Relaxed structures from a DFT study of atomic H adsorbed on Al/Ni-terminated NiAl(110) precovered with 3.0 (EtCp) per nm²

They can include metastable forms and reference structures, such as a clean host or a free molecule. Learned potentials proposed many of the starting structures, and made any amorphous part.

A slab (Al56C35H46Ni56), relaxed in rev-vdW-DF2 with the first 56 atoms held:
193
Lattice="14.112 0 0 -4.704 11.6418 0 0 0 25" pbc="T T F"
Ni 0 0 6
Ni 7.056 0 6
Al 4.704 0.832 6
Al 11.76 0.832 6
Ni 2.352 1.663 6
Ni 9.408 1.663 6
Al 0 2.495 6
Al 7.056 2.495 6
Ni 4.704 3.326 6
Ni 11.76 3.326 6
Al 2.352 4.158 6
Al 9.408 4.158 6
Ni 0 4.989 6
Ni 7.056 4.989 6
Al -2.352 5.821 6
Al 4.704 5.821 6
Ni 2.352 6.652 6
Ni 9.408 6.652 6
Al 0 7.484 6
Al 7.056 7.484 6
Ni -2.352 8.316 6
Ni 4.704 8.316 6
Al 2.352 9.147 6
Al 9.408 9.147 6
Ni 0 9.979 6
Ni 7.056 9.979 6
Al -2.352 10.81 6
Al 4.704 10.81 6
Ni 3.528 0 8.037
Ni 10.584 0 8.037
Al 1.176 0.832 8.037
Al 8.232 0.832 8.037
Ni 5.88 1.663 8.037
Ni 12.936 1.663 8.037
Al 3.528 2.495 8.037
Al 10.584 2.495 8.037
Ni 1.176 3.326 8.037
Ni 8.232 3.326 8.037
Al -1.176 4.158 8.037
Al 5.88 4.158 8.037
Ni 3.528 4.989 8.037
Ni 10.584 4.989 8.037
Al 1.176 5.821 8.037
Al 8.232 5.821 8.037
Ni -1.176 6.652 8.037
Ni 5.88 6.652 8.037
Al 3.528 7.484 8.037
Al 10.584 7.484 8.037
Ni 1.176 8.316 8.037
Ni 8.232 8.316 8.037
Al -1.176 9.147 8.037
Al 5.88 9.147 8.037
Ni -3.528 9.979 8.037
Ni 3.528 9.979 8.037
Al 1.176 10.81 8.037
Al 8.232 10.81 8.037
Al 4.705 0.86 10.036
Ni 11.77 3.338 10.048
Ni 0.009 4.952 10.03
Al -2.348 5.849 10.02
Al 0.003 7.491 10.039
Al 7.065 7.494 10.047
Al 9.393 9.119 10.049
Al 2.347 9.154 9.985
Ni 7.064 9.972 10.025
Al -2.359 10.811 10.031
Al 4.695 10.806 10.035
Ni 0.002 0.03 10.056
Ni 7.039 0.005 10.082
Al 11.774 0.855 10.051
Ni 2.307 1.684 10.066
Ni 9.393 1.658 10.075
Al -0.014 2.488 10.114
Al 7.047 2.488 10.09
Ni 4.71 3.341 10.069
Al 9.39 4.124 10.102
Al 2.355 4.181 10.117
Ni 7.088 4.997 10.133
Al 4.707 5.831 10.127
Ni 9.373 6.62 10.112
Ni 2.405 6.686 10.118
Ni -2.33 8.337 10.078
Ni 4.685 8.289 10.095
Ni -0.021 9.977 10.052
Ni 10.617 0.031 11.942
Ni 1.205 8.363 11.937
Ni -3.53 9.953 11.917
Ni -1.184 11.634 11.906
Ni 10.663 5.022 11.952
Al 1.128 5.888 12.029
Ni -1.169 6.704 11.969
Ni 6.017 6.732 12.049
Ni 3.43 9.919 11.966
Al 8.28 0.708 12.146
Ni 5.818 1.654 12.118
Ni 12.889 1.666 12.133
Al 3.491 2.489 12.052
Al 10.573 2.528 12.095
Ni 1.107 3.326 12.132
Al -1.193 4.246 12.108
Al 5.835 4.208 12.071
Al 10.603 7.48 12.122
Ni 8.221 8.331 12.093
Al 5.806 9.266 12.053
Al 1.107 10.833 12.081
Al 8.227 10.809 12.053
Al 1.214 0.746 12.218
Ni 8.162 3.187 12.166
Ni 3.501 5.007 12.199
Al 8.346 5.72 12.247
Al 3.596 7.474 12.32
Al -1.159 9.159 12.473
H 2.136 9.421 12.932
H 6.14 7.018 13.917
C 7.263 7.065 13.906
C 6.831 2.895 14.021
C 0.108 3.285 14.075
C 6.159 1.61 14.195
C 1.432 2.706 14.161
C 7.976 8.278 14.242
C -0.854 2.192 14.286
C 8.248 2.696 14.287
H 6.3 3.807 14.321
H 1.96 5.237 14.306
C 2.977 5.635 14.261
H -0.108 4.295 14.44
C 8.043 5.963 14.448
H 7.473 9.234 14.368
H 10.45 0.701 14.469
C 1.271 1.288 14.451
H 2.299 3.259 14.51
C 3.17 7.075 14.5
H 2.33 7.776 14.498
H -2.491 9.777 14.512
C 7.175 0.683 14.636
C -0.115 1.02 14.605
H 5.131 1.548 14.555
H 12.244 2.365 14.646
H 8.929 3.487 14.589
C -1.487 9.347 14.612
H 9.188 10.543 14.607
C 8.413 1.321 14.713
H 7.591 5.014 14.708
H 2.067 0.648 14.834
H -1.935 7.146 14.872
H 2.291 11.284 14.906
C 4.037 4.98 14.973
C 9.127 7.893 15.015
H 5.222 9.106 15.021
H 7.662 11.351 15.023
H 4.162 3.901 15.071
C -1.284 7.991 15.091
H -0.277 11.202 15.058
C 9.154 6.513 15.165
C -0.392 10.125 15.166
C 8.754 11.391 15.168
C 9.671 0.726 15.262
H 10.596 4.943 15.374
C 4.285 7.226 15.365
H 9.853 8.578 15.451
H 4.774 11.315 15.519
C 4.819 5.945 15.622
C -0.113 7.939 15.833
C 4.784 8.542 15.873
C 0.437 9.267 15.87
C 10.106 5.716 16.001
H 0.041 5.822 16.088
H 10.478 2.516 16.234
H 5.707 5.739 16.221
H 3.913 9.149 16.182
H 10.908 6.373 16.368
H 1.358 9.546 16.386
C 10.201 1.481 16.487
H 1.513 6.706 16.52
C 0.411 6.744 16.572
H 6.708 7.923 16.706
C 9.104 11.226 16.656
H -3.92 11.169 16.801
H 11.096 0.987 16.893
H 8.616 4.364 16.884
C 5.796 8.458 17.014
H 8.659 10.301 17.053
H 13.432 0.432 17.247
C 9.408 5.059 17.202
H 9.442 1.526 17.283
H 6.096 9.465 17.341
H 10.125 4.494 17.815
H 8.944 5.827 17.84
H 5.37 7.934 17.883
C -0.018 6.738 18.048
H -1.115 6.724 18.135
H 0.384 5.86 18.576
H 0.343 7.642 18.561

A slab (Al56C35H46Ni56), relaxed in rev-vdW-DF2 with the first 56 atoms held:
193
Lattice="14.112 0 0 -4.704 11.6418 0 0 0 25" pbc="T T F"
Ni 0 0 6
Ni 7.056 0 6
Al 4.704 0.832 6
Al 11.76 0.832 6
Ni 2.352 1.663 6
Ni 9.408 1.663 6
Al 0 2.495 6
Al 7.056 2.495 6
Ni 4.704 3.326 6
Ni 11.76 3.326 6
Al 2.352 4.158 6
Al 9.408 4.158 6
Ni 0 4.989 6
Ni 7.056 4.989 6
Al -2.352 5.821 6
Al 4.704 5.821 6
Ni 2.352 6.652 6
Ni 9.408 6.652 6
Al 0 7.484 6
Al 7.056 7.484 6
Ni -2.352 8.316 6
Ni 4.704 8.316 6
Al 2.352 9.147 6
Al 9.408 9.147 6
Ni 0 9.979 6
Ni 7.056 9.979 6
Al -2.352 10.81 6
Al 4.704 10.81 6
Ni 3.528 0 8.037
Ni 10.584 0 8.037
Al 1.176 0.832 8.037
Al 8.232 0.832 8.037
Ni 5.88 1.663 8.037
Ni 12.936 1.663 8.037
Al 3.528 2.495 8.037
Al 10.584 2.495 8.037
Ni 1.176 3.326 8.037
Ni 8.232 3.326 8.037
Al -1.176 4.158 8.037
Al 5.88 4.158 8.037
Ni 3.528 4.989 8.037
Ni 10.584 4.989 8.037
Al 1.176 5.821 8.037
Al 8.232 5.821 8.037
Ni -1.176 6.652 8.037
Ni 5.88 6.652 8.037
Al 3.528 7.484 8.037
Al 10.584 7.484 8.037
Ni 1.176 8.316 8.037
Ni 8.232 8.316 8.037
Al -1.176 9.147 8.037
Al 5.88 9.147 8.037
Ni -3.528 9.979 8.037
Ni 3.528 9.979 8.037
Al 1.176 10.81 8.037
Al 8.232 10.81 8.037
Al 2.335 4.153 10.041
Ni 7.039 4.955 10.049
Ni 9.439 6.624 10.041
Al 7.061 7.494 10.001
Al 2.343 9.139 9.986
Al 9.406 9.15 10.006
Ni 0.012 9.971 10.005
Al -2.345 10.792 10.025
Ni 0.014 0.023 10.059
Al 11.75 0.806 10.071
Al 4.714 0.851 10.057
Ni 2.34 1.654 10.082
Ni 9.403 1.665 10.063
Al 0.023 2.5 10.066
Al 7.049 2.495 10.123
Ni 4.731 3.32 10.082
Ni 11.787 3.348 10.078
Al 9.402 4.146 10.077
Ni -0.013 4.982 10.122
Al -2.338 5.818 10.139
Al 4.69 5.835 10.053
Ni 2.372 6.682 10.095
Al -0.009 7.471 10.091
Ni -2.326 8.287 10.067
Ni 7.024 9.969 10.091
Al 4.724 10.812 10.091
Ni 2.328 11.64 10.055
Ni 4.684 8.332 10.154
Ni 3.476 4.977 11.938
Ni 5.919 6.723 11.905
Ni 8.251 8.316 11.922
Ni -3.534 9.935 11.927
Ni 3.428 9.928 11.933
Ni -1.194 11.636 11.94
Al 8.217 0.796 12.036
Ni 12.966 1.609 11.96
Al 10.633 2.473 12.024
Al 8.174 5.869 12.035
Ni 1.232 8.373 11.975
Al 3.539 2.47 12.096
Ni 1.246 3.309 12.075
Ni 8.302 3.278 12.146
Al -1.146 4.124 12.134
Ni 10.459 5.01 12.12
Al 1.181 5.879 12.106
Al 10.557 7.517 12.103
Al -1.16 9.216 12.126
Al 1.097 10.808 12.075
Al 8.268 10.766 12.088
Ni 10.559 0.004 12.172
Al 1.222 0.735 12.193
Ni 5.868 1.581 12.179
Al 5.821 4.265 12.154
Ni -1.174 6.78 12.212
Al 5.941 9.152 12.299
Al 3.545 7.446 12.396
H 2.181 9.391 12.947
H -0.691 1.794 13.993
C 10.626 5.936 14.032
C 6.852 1.491 14.128
C 0.407 1.758 14.099
C 8.079 2.34 14.073
C 5.74 2.402 14.143
C 7.676 3.718 14.125
C -1.579 4.531 14.146
C 11.063 4.568 14.072
C -1.14 5.94 14.144
C -2.282 6.818 14.127
C 6.211 3.79 14.183
C 1.24 2.919 14.334
C 5.606 11.155 14.306
H 0.885 3.944 14.381
H 4.562 11.451 14.357
H 9.02 1.995 14.506
H 10.451 3.769 14.498
H 8.306 4.507 14.536
H 3.454 4.857 14.452
H 9.676 6.261 14.463
C 3.782 7.087 14.533
H 4.876 7.073 14.478
C 5.981 9.744 14.5
C 1.127 0.621 14.593
H 4.776 2.105 14.553
H -0.202 6.253 14.607
H 5.229 8.971 14.648
H 2.749 11.077 14.567
H -3.952 11.242 14.615
H 8.724 8.329 14.749
H -3.044 8.779 14.711
H -1.106 3.824 14.834
H 5.716 4.532 14.817
C 3.1 5.828 14.799
C 11.341 0.285 14.915
H 1.068 11.446 14.865
C 6.789 0.222 14.959
H 11.351 1.373 14.993
C 2.388 2.462 15.046
H 6.809 6.853 14.985
H -1.324 8.515 15.017
C -2.312 8.024 15.05
C 2.325 1.073 15.201
C 7.214 9.725 15.21
C 3.06 8.084 15.295
H -1.114 11 15.303
H 3.309 9.142 15.36
C 7.603 11.06 15.442
H 3.151 3.11 15.477
C 2.008 6.086 15.614
C 8.034 8.538 15.596
C 7.251 7.264 15.908
C 1.974 7.489 15.916
C 3.272 0.194 15.955
H 1.31 5.346 16.01
H 8.503 11.366 15.971
H 4.178 0.762 16.218
H 7.911 6.489 16.33
C 7.118 0.487 16.433
H 0.717 9.157 16.389
H 10.453 7.17 16.55
C -2.639 7.575 16.483
H 8.673 8.818 16.451
H 8.161 0.816 16.558
H 6.439 7.446 16.629
H -1.95 6.784 16.815
C 0.994 8.177 16.818
H 6.465 1.27 16.851
H 0.065 7.589 16.875
H -2.97 10.705 17.019
H 2.279 11.214 17.03
H -2.563 8.415 17.188
C -2.056 11.276 17.241
H -1.354 10.608 17.764
H 2.373 0.45 17.925
C 1.539 8.383 18.24
H 2.457 8.988 18.222
H 1.79 7.417 18.702
H 0.802 8.89 18.882

A slab (Al56C35H46Ni56), relaxed in rev-vdW-DF2 with the first 56 atoms held:
193
Lattice="14.112 0 0 -4.704 11.6418 0 0 0 25" pbc="T T F"
Ni 0 0 6
Ni 7.056 0 6
Al 4.704 0.832 6
Al 11.76 0.832 6
Ni 2.352 1.663 6
Ni 9.408 1.663 6
Al 0 2.495 6
Al 7.056 2.495 6
Ni 4.704 3.326 6
Ni 11.76 3.326 6
Al 2.352 4.158 6
Al 9.408 4.158 6
Ni 0 4.989 6
Ni 7.056 4.989 6
Al -2.352 5.821 6
Al 4.704 5.821 6
Ni 2.352 6.652 6
Ni 9.408 6.652 6
Al 0 7.484 6
Al 7.056 7.484 6
Ni -2.352 8.316 6
Ni 4.704 8.316 6
Al 2.352 9.147 6
Al 9.408 9.147 6
Ni 0 9.979 6
Ni 7.056 9.979 6
Al -2.352 10.81 6
Al 4.704 10.81 6
Ni 3.528 0 8.037
Ni 10.584 0 8.037
Al 1.176 0.832 8.037
Al 8.232 0.832 8.037
Ni 5.88 1.663 8.037
Ni 12.936 1.663 8.037
Al 3.528 2.495 8.037
Al 10.584 2.495 8.037
Ni 1.176 3.326 8.037
Ni 8.232 3.326 8.037
Al -1.176 4.158 8.037
Al 5.88 4.158 8.037
Ni 3.528 4.989 8.037
Ni 10.584 4.989 8.037
Al 1.176 5.821 8.037
Al 8.232 5.821 8.037
Ni -1.176 6.652 8.037
Ni 5.88 6.652 8.037
Al 3.528 7.484 8.037
Al 10.584 7.484 8.037
Ni 1.176 8.316 8.037
Ni 8.232 8.316 8.037
Al -1.176 9.147 8.037
Al 5.88 9.147 8.037
Ni -3.528 9.979 8.037
Ni 3.528 9.979 8.037
Al 1.176 10.81 8.037
Al 8.232 10.81 8.037
Al 4.699 0.865 10.041
Al 11.772 0.858 10.048
Ni 11.768 3.345 10.035
Al 7.063 7.499 10.045
Al 9.384 9.125 10.045
Al 2.351 9.161 9.98
Ni -0.012 9.983 10.033
Ni 7.056 9.975 10.025
Al -2.357 10.82 10.028
Al 4.689 10.808 10.032
Ni 0.002 0.032 10.057
Ni 7.032 0.007 10.083
Ni 2.308 1.676 10.075
Ni 9.389 1.658 10.072
Al -0.013 2.494 10.115
Al 7.046 2.491 10.087
Ni 4.71 3.346 10.067
Al 9.383 4.119 10.089
Al 2.35 4.177 10.115
Ni 0 4.971 10.054
Ni 7.086 5.004 10.13
Al 4.705 5.833 10.122
Al -2.33 5.87 10.058
Ni 9.364 6.606 10.079
Ni 2.399 6.69 10.111
Al -0.018 7.494 10.084
Ni -2.325 8.35 10.098
Ni 4.682 8.29 10.094
Ni 3.502 0.006 11.929
Ni 10.606 0.032 11.938
Ni 10.63 5.003 11.935
Ni 1.248 8.389 11.935
Ni -3.541 9.976 11.913
Al 1.148 5.892 12.016
Ni 6.021 6.735 12.045
Al 10.546 7.49 12.038
Ni 3.43 9.929 11.974
Al 8.274 0.717 12.143
Ni 5.827 1.669 12.112
Ni 12.876 1.656 12.129
Al 3.487 2.499 12.057
Al 10.566 2.525 12.088
Ni 1.092 3.35 12.144
Al -1.214 4.227 12.085
Al 5.839 4.212 12.066
Ni 8.197 8.34 12.106
Al 5.798 9.272 12.053
Al 1.091 10.848 12.07
Al 8.22 10.811 12.053
Al 1.204 0.759 12.231
Ni 8.164 3.202 12.168
Ni 3.512 5.01 12.197
Al 8.343 5.731 12.247
Ni -1.161 6.738 12.177
Al 3.611 7.476 12.312
Al -1.18 9.218 12.348
H 2.132 9.449 12.956
H 6.124 7.002 13.902
C 7.248 7.074 13.892
C 6.861 2.925 14.024
C 0.021 3.295 14.067
C 6.179 1.643 14.184
C 1.359 2.75 14.179
C 13.194 2.183 14.271
C 8.273 2.717 14.298
H 6.329 3.837 14.321
H 2.071 5.19 14.283
C 3.082 5.598 14.276
H -2.154 6.492 14.292
C 7.923 8.297 14.268
H -0.229 4.296 14.428
C 8.043 5.981 14.44
C -1.358 7.238 14.361
H -2.637 9.098 14.448
H 7.402 9.246 14.377
H 10.471 0.732 14.49
C 1.223 1.335 14.477
H 5.152 1.587 14.544
H 2.214 3.318 14.533
C 3.258 7.036 14.516
H 2.419 7.734 14.476
C -1.636 8.669 14.528
C 7.189 0.707 14.618
C -0.154 1.031 14.611
H 12.177 2.341 14.63
H 8.962 3.503 14.595
H 9.198 10.551 14.631
C 8.429 1.339 14.712
H 7.604 5.024 14.692
H 2.036 0.706 14.837
H 2.308 11.303 14.869
C 4.124 4.951 15.02
H -0.27 11.282 14.964
H 7.648 11.328 15.01
H 4.248 3.872 15.118
C -0.154 6.996 15.082
C 9.049 7.929 15.078
H 5.248 9.105 15.082
H 0.326 6.028 15.216
C 9.116 6.549 15.198
C 8.736 11.394 15.175
C 9.679 0.733 15.267
H 10.557 4.981 15.432
C 4.348 7.202 15.404
C -0.625 9.22 15.357
H 4.781 11.315 15.493
H 9.73 8.625 15.564
C 4.884 5.923 15.683
C 0.29 8.191 15.662
C -0.579 10.644 15.817
C 4.814 8.526 15.925
C 10.069 5.765 16.047
H -1.609 10.968 16.055
H 3.927 9.114 16.229
H 10.45 2.502 16.306
H 5.756 5.727 16.306
H 1.186 8.299 16.272
H 10.875 6.426 16.403
C 10.177 1.458 16.524
C 9.054 11.256 16.673
H 6.738 7.941 16.775
H 1.361 10.614 16.831
H -3.972 11.222 16.845
H 11.066 0.96 16.936
H 8.578 4.418 16.928
C 0.317 10.9 17.027
C 5.814 8.457 17.076
H 8.615 10.331 17.077
H 13.358 0.466 17.243
C 9.368 5.114 17.25
H 5.019 0.325 17.297
H 9.399 1.475 17.303
H 6.091 9.468 17.411
H 10.083 4.55 17.866
H 8.902 5.884 17.883
H 5.389 7.92 17.938
H -0.027 10.324 17.899

A slab (Al56C35H46Ni56), relaxed in rev-vdW-DF2 with the first 56 atoms held:
193
Lattice="14.112 0 0 -4.704 11.6418 0 0 0 25" pbc="T T F"
Ni 0 0 6
Ni 7.056 0 6
Al 4.704 0.832 6
Al 11.76 0.832 6
Ni 2.352 1.663 6
Ni 9.408 1.663 6
Al 0 2.495 6
Al 7.056 2.495 6
Ni 4.704 3.326 6
Ni 11.76 3.326 6
Al 2.352 4.158 6
Al 9.408 4.158 6
Ni 0 4.989 6
Ni 7.056 4.989 6
Al -2.352 5.821 6
Al 4.704 5.821 6
Ni 2.352 6.652 6
Ni 9.408 6.652 6
Al 0 7.484 6
Al 7.056 7.484 6
Ni -2.352 8.316 6
Ni 4.704 8.316 6
Al 2.352 9.147 6
Al 9.408 9.147 6
Ni 0 9.979 6
Ni 7.056 9.979 6
Al -2.352 10.81 6
Al 4.704 10.81 6
Ni 3.528 0 8.037
Ni 10.584 0 8.037
Al 1.176 0.832 8.037
Al 8.232 0.832 8.037
Ni 5.88 1.663 8.037
Ni 12.936 1.663 8.037
Al 3.528 2.495 8.037
Al 10.584 2.495 8.037
Ni 1.176 3.326 8.037
Ni 8.232 3.326 8.037
Al -1.176 4.158 8.037
Al 5.88 4.158 8.037
Ni 3.528 4.989 8.037
Ni 10.584 4.989 8.037
Al 1.176 5.821 8.037
Al 8.232 5.821 8.037
Ni -1.176 6.652 8.037
Ni 5.88 6.652 8.037
Al 3.528 7.484 8.037
Al 10.584 7.484 8.037
Ni 1.176 8.316 8.037
Ni 8.232 8.316 8.037
Al -1.176 9.147 8.037
Al 5.88 9.147 8.037
Ni -3.528 9.979 8.037
Ni 3.528 9.979 8.037
Al 1.176 10.81 8.037
Al 8.232 10.81 8.037
Al 4.695 0.792 10.037
Ni 4.749 3.35 10.038
Al -2.351 5.825 9.99
Ni 2.372 6.628 10.04
Al -0.019 7.478 10.034
Al 2.348 9.147 10.021
Al 9.399 9.135 10.017
Ni 7.055 9.977 9.99
Al 4.712 10.801 10.027
Ni 9.38 11.635 10.046
Ni 7.063 0.005 10.089
Al 11.776 0.843 10.061
Ni 2.356 1.656 10.053
Ni 9.412 1.659 10.093
Al 0.007 2.486 10.119
Al 7.106 2.499 10.062
Ni 11.8 3.338 10.121
Al 2.352 4.161 10.076
Al 9.414 4.152 10.059
Ni -0.038 4.947 10.097
Ni 7.052 4.98 10.129
Al 4.716 5.817 10.132
Ni 9.449 6.667 10.056
Al 7.05 7.461 10.063
Ni -2.379 8.293 10.124
Ni 4.73 8.291 10.062
Al -2.329 10.79 10.07
Ni -0.014 9.97 10.17
Ni 5.892 1.597 11.89
Ni 10.644 5.055 11.939
Ni 1.177 8.315 11.93
Ni 8.247 8.331 11.93
Ni -3.579 9.923 11.925
Ni 3.549 9.945 11.937
Ni 5.884 11.625 11.945
Al 1.17 0.78 12.011
Al 3.596 2.496 11.965
Al 1.1 5.881 12.044
Ni -1.264 6.632 11.963
Ni 12.919 1.551 12.142
Al 10.614 2.484 12.121
Ni 1.305 3.287 12.136
Ni 8.341 3.31 12.095
Al 5.931 4.092 12.116
Ni 3.417 5.054 12.141
Al 8.291 5.857 12.077
Al 3.498 7.528 12.1
Al 5.907 9.195 12.115
Al 8.2 10.727 12.126
Ni -1.162 11.64 12.111
Al 8.292 0.747 12.207
Al -1.169 4.165 12.232
Ni 5.916 6.733 12.165
Al 1.238 10.748 12.248
Al -1.182 9.078 12.262
Al 10.459 7.544 12.682
H 11.748 5.803 12.93
C -0.086 1.368 13.992
C 1.145 2.204 13.999
H 6.534 1.824 14.056
C 12.908 2.265 14.118
C 0.733 3.573 14.139
C 5.508 4.482 14.126
C 4.044 4.618 14.081
C 6.041 5.856 14.104
C 3.702 6.017 14.052
C 4.969 6.809 14.122
C 7.621 1.81 14.189
C 4.072 0.145 14.277
C 8.421 3.007 14.313
C -0.726 3.65 14.275
C -1.636 10.78 14.285
H -2.709 10.946 14.322
H -0.105 0.366 14.429
H 2.076 1.833 14.426
H 8.004 4.005 14.42
H 3.908 1.205 14.453
H 11.964 1.945 14.547
H 3.394 3.864 14.528
H 7.016 6.113 14.524
H 2.783 6.398 14.504
H 1.382 4.34 14.558
C -1.001 9.52 14.594
C 0.617 11.136 14.627
C 8.394 0.724 14.697
H 4.38 8.831 14.672
H 5.949 3.749 14.809
H -0.395 6.386 14.821
H -2.573 7.112 14.821
C 10.477 7.389 14.815
H 3.385 11.324 14.763
H 9.622 5.299 14.939
H 6.094 8.457 14.899
H -1.531 8.63 14.915
C 0.365 9.779 14.879
H 6.203 0.02 14.97
C 9.629 2.614 14.979
H 1.222 7.831 14.991
C 5.076 8.039 15.004
H 11.748 4.807 15.079
C 9.609 1.237 15.218
C 9.551 6.34 15.243
H 10.392 3.304 15.332
H 2.363 9.15 15.265
C -1.345 4.511 15.369
H 6.231 11.203 15.414
C 1.335 8.816 15.476
H -3.548 9.534 15.546
C 10.06 8.573 15.563
C -0.555 5.765 15.72
C 10.57 0.413 16.021
H 0.431 5.527 16.15
C 8.634 6.884 16.113
H 11.454 1.011 16.294
H -1.452 3.888 16.281
C 8.942 8.281 16.31
H -1.102 6.365 16.462
C 4.807 7.673 16.47
H 9.022 11.113 16.543
H 7.824 6.347 16.61
H 3.813 7.217 16.589
H 5.551 6.951 16.836
H 7.184 9.409 16.772
C 1.121 8.693 16.994
H 4.848 8.563 17.114
H 4.321 10.916 17.073
H 0.086 8.403 17.223
C 8.181 9.212 17.207
C 5.198 11.539 17.306
H 1.792 7.939 17.431
H 1.317 9.655 17.491
C 8.886 10.54 17.474
H 9.553 0.741 17.92
H 9.882 10.377 17.913
H 5.893 10.938 17.909
H 7.98 8.7 18.166
H 8.307 11.168 18.167

A slab (Al56C35H45Ni56), relaxed in rev-vdW-DF2 with the first 56 atoms held:
192
Lattice="14.112 0 0 -4.704 11.6418 0 0 0 25" pbc="T T F"
Ni 0 0 6
Ni 7.056 0 6
Al 4.704 0.832 6
Al 11.76 0.832 6
Ni 2.352 1.663 6
Ni 9.408 1.663 6
Al 0 2.495 6
Al 7.056 2.495 6
Ni 4.704 3.326 6
Ni 11.76 3.326 6
Al 2.352 4.158 6
Al 9.408 4.158 6
Ni 0 4.989 6
Ni 7.056 4.989 6
Al -2.352 5.821 6
Al 4.704 5.821 6
Ni 2.352 6.652 6
Ni 9.408 6.652 6
Al 0 7.484 6
Al 7.056 7.484 6
Ni -2.352 8.316 6
Ni 4.704 8.316 6
Al 2.352 9.147 6
Al 9.408 9.147 6
Ni 0 9.979 6
Ni 7.056 9.979 6
Al -2.352 10.81 6
Al 4.704 10.81 6
Ni 3.528 0 8.037
Ni 10.584 0 8.037
Al 1.176 0.832 8.037
Al 8.232 0.832 8.037
Ni 5.88 1.663 8.037
Ni 12.936 1.663 8.037
Al 3.528 2.495 8.037
Al 10.584 2.495 8.037
Ni 1.176 3.326 8.037
Ni 8.232 3.326 8.037
Al -1.176 4.158 8.037
Al 5.88 4.158 8.037
Ni 3.528 4.989 8.037
Ni 10.584 4.989 8.037
Al 1.176 5.821 8.037
Al 8.232 5.821 8.037
Ni -1.176 6.652 8.037
Ni 5.88 6.652 8.037
Al 3.528 7.484 8.037
Al 10.584 7.484 8.037
Ni 1.176 8.316 8.037
Ni 8.232 8.316 8.037
Al -1.176 9.147 8.037
Al 5.88 9.147 8.037
Ni -3.528 9.979 8.037
Ni 3.528 9.979 8.037
Al 1.176 10.81 8.037
Al 8.232 10.81 8.037
Ni 7.034 0.011 10.041
Al 2.34 4.152 10.048
Ni 9.436 6.624 10.04
Al 7.063 7.489 10.004
Al 2.343 9.14 10.021
Al 9.408 9.15 10.007
Ni 0.003 9.975 9.992
Al -2.341 10.797 10.03
Ni 0.019 0.021 10.06
Al 4.722 0.842 10.064
Al 11.751 0.804 10.065
Ni 2.347 1.659 10.08
Ni 9.4 1.667 10.063
Al 0.026 2.497 10.067
Al 7.047 2.495 10.125
Ni 4.73 3.32 10.083
Ni 11.787 3.348 10.075
Al 9.403 4.148 10.076
Ni -0.013 4.977 10.12
Ni 7.037 4.951 10.051
Al -2.341 5.817 10.135
Al 4.688 5.835 10.051
Ni 2.366 6.666 10.07
Al -0.015 7.467 10.079
Ni -2.326 8.29 10.068
Ni 4.697 8.327 10.124
Ni 7.027 9.966 10.09
Al 4.729 10.815 10.076
Ni 3.481 5.003 11.946
Ni 5.9 6.726 11.906
Ni 1.195 8.34 11.949
Ni 8.249 8.317 11.923
Ni -3.525 9.936 11.928
Ni 3.485 9.951 11.916
Ni -1.174 11.632 11.943
Al 8.215 0.793 12.038
Ni 12.959 1.601 11.951
Al 10.634 2.471 12.02
Al 8.168 5.873 12.035
Al 3.545 2.473 12.097
Ni 1.252 3.306 12.077
Ni 8.304 3.281 12.142
Al -1.143 4.116 12.131
Ni 10.463 5.012 12.117
Al 1.178 5.872 12.104
Al 10.554 7.519 12.101
Al -1.145 9.215 12.131
Al 1.148 10.746 12.111
Al 8.274 10.765 12.09
Ni 10.56 0 12.159
Al 1.233 0.735 12.193
Ni 5.866 1.562 12.172
Al 5.821 4.265 12.155
Ni -1.184 6.774 12.2
Al 5.941 9.153 12.302
Al 3.494 7.508 12.4
H -0.667 1.788 13.998
C 10.624 5.923 14.032
C 6.869 1.476 14.119
C 0.429 1.754 14.11
C 8.09 2.335 14.065
C 5.75 2.379 14.138
C 7.677 3.71 14.118
C -1.572 4.53 14.141
C 11.07 4.558 14.069
C -1.142 5.942 14.136
C -2.29 6.812 14.122
C 6.211 3.771 14.176
C 1.262 2.916 14.338
C 5.62 11.149 14.301
H 0.905 3.941 14.387
H 4.886 7.079 14.442
H 4.578 11.45 14.352
H 9.033 1.996 14.499
H 10.463 3.755 14.492
H 8.301 4.502 14.533
H 3.479 4.853 14.471
H 9.672 6.243 14.463
C 3.795 7.08 14.523
C 5.989 9.738 14.505
H 2.758 11.054 14.53
C 1.153 0.618 14.598
H 4.792 2.074 14.553
H -0.204 6.261 14.596
H -3.923 11.238 14.62
H -3.065 8.768 14.707
H 5.234 8.969 14.662
H -1.093 3.828 14.831
H 5.714 4.506 14.818
C 3.116 5.826 14.795
H 8.727 8.313 14.75
C 6.816 0.203 14.945
C 11.362 0.278 14.9
H 1.091 11.435 14.869
H 11.377 1.366 14.97
C 2.416 2.46 15.042
H 6.805 6.846 14.996
C -2.325 8.019 15.044
H -1.342 8.52 15.006
C 2.355 1.071 15.199
C 3.057 8.091 15.249
C 7.226 9.718 15.208
H 3.299 9.151 15.294
H -1.079 11.002 15.294
C 7.622 11.052 15.428
H 3.179 3.108 15.47
C 2.011 6.094 15.595
C 8.04 8.528 15.598
C 3.304 0.192 15.949
C 7.25 7.259 15.916
C 1.966 7.5 15.87
H 1.315 5.357 15.998
H 8.526 11.357 15.951
H 4.209 0.761 16.215
H 7.907 6.483 16.341
H 0.731 9.187 16.329
C 7.175 0.457 16.415
H 8.221 0.783 16.523
H 10.452 7.154 16.548
C -2.644 7.569 16.478
H 8.681 8.808 16.451
H 6.44 7.448 16.636
H -1.946 6.785 16.809
H 0.041 7.628 16.795
C 0.981 8.2 16.758
H 6.532 1.238 16.85
H -2.937 10.696 17.007
H 2.345 11.18 17.007
H -2.573 8.41 17.182
C -2.023 11.266 17.233
H -1.32 10.595 17.75
H 2.407 0.435 17.922
C 1.504 8.385 18.191
H 2.434 8.972 18.194
H 1.727 7.411 18.651
H 0.766 8.902 18.823
